RPBE predicts that tetragonal Al2CoRu [P4/mmm, No. 123] has an energy of mixing from AlRu and AlCo in the Pm-3m structure of -10.7 meV/atom.